First-principles data

| crystal | case | theory | remark | core-level Si 2p3/2 binding-energy shift (relative to Si bonded to 3 C and Cl in gaseous SiMe3Cl) [eV] |
|---|---|---|---|---|
| surface-hydroxylated m-HfO$_{2}$($\bar{1}$11) (2.3 OH_t and 2.3 OH_br per nm²) | Si atom (in C3H9Si; bonded to 3 C, and to O of the surface) of reacted SiMe3Cl (split into C3H9Si (on O) and Cl (on Hf)), areal coverage of 0.76 per square nanometer | HSE06 ΔSCF on r²SCAN+rVV10 geometries | not checked against measurements; other products may be lower | -0.64 |